Simulation summary

bare AlN(10-10), surface N atom (bonded to 3 Al, and to Hf of the adsorbate; 0.2 Å above the adsorbate-free surface's top heavy atom) beside the adsorbed product of the step Hf(NMe2)4 → Hf(NMe2)3* + NMe2*, coverage 1.08 per nm² by r²SCAN+rVV10 (remark: the product may have lower forms) => shortest bond length N-Al 1.91 Å, longest bond length N-Al 1.98 Å, bond length N-Hf (to the adsorbate) 2.20 Å